First-principles data

NiCaSi2(0 0 1) slab (Cmcm, #63), 3.9 Å slab by DFT-LDA → calculated E_g 0.0 eV
Ir2CaBaN2 (P-4m2, #115), neutral Ir self-interstitial, supercell size: 24 atoms by r2SCAN meta-GGA → largest host-atom relaxation distance 0.478 angstrom
BeZnS2, (010) film, about 7 Å thick ({110} on the underlying cubic axes), with Se for the outermost S by HSEsol → calculated direct gap E_g,dir 4.092 eV
K3Sb2(1 1 0) slab (C2/c, #15), 6.4 Å slab by r2SCAN+rVV10 → ionization potential 1.6 eV
Zr2YN3(0 0 1) slab (I4/mmm, #139), 7.0 Å slab by DFT (PBEsol) → density of states N(E) averaged over approximately E_F ± 0.2 eV 0.230 states/eV per atom
SnSb2Te4 (R-3m, #166), substitutional vanadium impurity at the Sb site, 1/8 substitution by r2SCAN+rVV10 (remark: doubtful) → net spin magnetic moment per cell 2 Bohr magnetons
Al3GaP2Sb2(0 1 0) slab (Cm, #8), 8.2 Å slab by TM → ionization potential 5.2 eV
CdLaPd (P-62m) by DFT (PBEsol) → enthalpy of formation -0.7 eV/atom
Ga6N5Sb (Pm, #6), neutral N antisite on the Ga site (site 1 of 6), relative to the pure elements, supercell of 24 atoms by MACE-MPA-0 (machine-learned potential) → energy of formation 2.0 eV
Al2In3P4As (Cm, #8) by DFT (PBEsol) → mean atomic volume 24 Å³/atom
FeCo4Al3 (P4/mmm), (110) surface, 6.0 Å film by r2SCAN meta-GGA (remark: doubtful) → workfunction 4.9 eV
RbFeSe2 (C2/c), As substituting for Se, 1 in 16 by SCAN0 → net spin magnetic moment per cell 1 Bohr magnetons, largest local spin magnetic moment μ_spin 3.818 Bohr magnetons
ZnAuNi2(1 0 0) slab (Pmmn, #59), 10.6 Å slab by r2SCAN meta-GGA → density of states N(E) averaged over approximately E_F ± 0.2 eV 0.983 states/eV per atom
Mo3VSe8 (Imm2) by rVV10 → lattice parameter a 3.359 angstrom, b lattice parameter 25.90 angstrom, lattice constant c 5.830 angstrom
HgAsP(11-20) slab (P3m1, #156), 10.5 Å slab by r2SCAN meta-GGA → density of states N(E) averaged over approximately E_F ± 0.2 eV 0.134 states/eV per atom
TiS(1 0 0) slab (I4_1md, #109), 11.2 Å slab by r2SCAN meta-GGA → ionization potential 4.5 eV